Within r²SCAN, an O atom (bonded to 2 In and 1 Zn; 2.97 Å from the defect) at an O vacancy holding one H (charge -1; as H on metal; the missing O was bonded to 1 In, 2 Ga and 1 Zn; nearest metals Zn at 1.9 Å, Ga at 1.9 Å, In at 2.5 Å, Ga at 2.9 Å and Ga at 3.1 Å) in amorphous InGaZnO4 (remark: not checked against measurements; a learned potential made the glass; it may ionize in a larger cell; metals trap two of the electrons, and in HSE06 such forms are almost never as stable as charge +1; includes a lasting rearrangement of the glass; without the cell's charged background, about 0.2 eV higher per unit of positive charge; with the core hole its sign may differ) is found to have an O 1s binding energy shift without final-state effects, relative to the O average in the defect-free film of -0.57 eV and an initial-state ΔBE(O 1s) vs. the same atom without the defect of 0.06 eV.
Within r²SCAN, an O atom (bonded to 2 Ga and 2 Zn; 3.64 Å from the defect) at interstitial H (charge -1; as a hydroxyl; nearest metals Zn at 2.4 Å, Ga at 2.4 Å, Ga at 2.4 Å, Zn at 2.5 Å and Ga at 2.6 Å) in amorphous Ga-Zn oxide (Ga:Zn = 2:1) (remark: not checked against measurements; a learned potential made the glass; metals trap two of the electrons; includes a lasting rearrangement of the glass; without the cell's charged background, about 0.2 eV higher per unit of positive charge; with the core hole its sign may differ) is found to have an O 1s binding energy shift without final-state effects, relative to the O average in the defect-free film of 0.91 eV and an initial-state ΔBE(O 1s) vs. the same atom without the defect of -0.11 eV.